Calculations on rhombohedral BaCoF₆ (R-3m) with PET-OMat-S (machine-learned potential) yield a Hill-averaged shear modulus GH of 17.46 GPa, a polycrystalline Young's modulus (Hill) of 46.54 GPa, an elastic stiffness c11 of 66.61 GPa, an elastic stiffness c12 of 37.07 GPa, an elastic stiffness c13 of 26.62 GPa and an elastic stiffness c33 of 109.1 GPa. Calculations on monoclinic YAgTe₂ (P2/m) with rMS-RPBEl yield an E_f of -1.0 eV atom⁻¹. With DD-RSH-CAM, we obtain for monoclinic ordered Sr₀.₅Ba₀.₅O₂ (C2) (same cell size and shape as SrCaO₄) a computed band gap Eg of 6.1 eV. Calculations on monoclinic MgCd₂SeTe₂ (Cm) with GW (G0W0 from r2SCAN) yield a computed band gap Eg of 2.2 eV. With r²SCAN, we obtain for trigonal Hf₂Nb₂CN₃ (P-3m1) an E_f of -1.3 eV atom⁻¹. Calculations on rhombohedral Ta₄Mo (R-3m) (uniaxial strain ε = +1.5% along [11-20]) with rev-vdW-DF2 yield a density of electronic states g(E) within roughly 0.2 eV on either side of the Fermi level of 1.085 states/eV per atom. Calculations on CsCl-type RhIn with LDA (remark: without LO-TO splitting) yield a highest phonon wavenumber at q = 0 (without LO–TO splitting) of 184 cm^-1. Calculations on rhombohedral Ca₂Zn₃SSe₄ (R3m) with r²SCAN yield a ρ_calc of 3.940 g cm⁻³, an average nearest-neighbour interatomic distance of 2.513 Å, an a-axis lattice constant of 4.135 Å, a cell length c of 53.31 Å and a mean Ca-site bond distance (CN = 4) of 2.761 Å. With LDA, we obtain for SrZnCl4 (I41/a) (remark: doubtful: it includes the strain energy of another functional's geometry) an E_f of -2.0 eV atom⁻¹. With r2SCAN+SOC, we obtain for epsilon-Cu₃Sn (Pmmn) a density of electronic states g(E) within roughly 0.2 eV on either side of the Fermi level of 0.259 states/eV per atom. Calculations on MoCo2 (Cmcm) (at 10 GPa) with PBEsol (remark: without LO-TO splitting) yield a highest phonon wavenumber at q = 0 (without LO–TO splitting) of 316 cm^-1. Calculations on InAlP2 (P-4m2) (+1% biaxial strain in the (001) plane) with r²SCAN yield a strain energy per atom of 1.608 meV/atom and a mean in-plane stress σ∥ (positive = tensile) of 1.124 GPa. Calculations on CdHgZn2Se4 (P3m1) (+6.75% shear strain between [11-20] and [1-100]) with HSE06 yield an average nearest-neighbour interatomic distance of 2.534 Å, a minimum distance from Cd to its nearest neighbors of 2.616 Å and a maximum first-shell bond length around cadmium of 2.646 Å. Calculations on Mg3CdSe4 (P-4m2) with SG4 (remark: without LO-TO splitting) yield a highest phonon wavenumber at q = 0 (without LO–TO splitting) of 318 cm^-1. With WC, we obtain for cubic HfAuCu₄ (F-43m) (at 8 GPa) a minimum optical phonon frequency ω_min at the Γ point (imaginary modes negative) of 126.9 cm^-1. Calculations on orthorhombic NbZrTa₂N₄ (Pmm2) with r²SCAN yield a ρ_calc of 11.43 g cm⁻³, an average nearest-neighbour interatomic distance of 2.200 Å, an a-axis lattice constant of 3.007 Å, a lattice parameter b of 5.571 Å, a cell length c of 5.222 Å and a mean Nb-site bond distance (CN = 6) of 2.237 Å. Calculations on KAgHfF6 (P312) with r²SCAN yield an a-axis lattice constant of 6.042 Å, a ρ_calc of 4.427 g cm⁻³ and an average nearest-neighbour interatomic distance of 2.133 Å. With mBEEF, we obtain for hexagonal LaZrB₄ (P6/mmm) a cell volume per atom of 12 Å^3/atom. Calculations on tetragonal ordered Ba₀.₅Sr₀.₅CuSF (P4mm) with PBEsol+U (remark: doubtful) yield a hole effective mass (harmonic mean over directions) of 0.845 m_e. Calculations on Pb4SnSe2Te3 (R3m) with r2SCAN0 yield a computed band gap Eg of 1.3 eV. With HSE06, we obtain for In3Al2P2As3 (R3m) (-0.5% biaxial strain in the (0001) plane) an a-axis lattice constant of 4.115 Å, a cell length c of 50.97 Å, a ρ_calc of 4.567 g cm⁻³, an average nearest-neighbour interatomic distance of 2.495 Å, a minimum distance from In to its nearest neighbors of 2.535 Å and a maximum first-shell bond length around indium of 2.628 Å. Calculations on hexagonal CeIr (P6₃/mmc) with HSE06 yield a minimum optical phonon frequency ω_min at the Γ point (imaginary modes negative) of 98.97 cm^-1. Calculations on CaAg2Ge (R-3m) with HSE06 yield a Debye temperature derived from elastic moduli of 209.9 K. Calculations on triclinic ordered Ba₂GeSe₀.₅S₃.₅ (P1) with GAM yield an E_f of -1.3 eV atom⁻¹.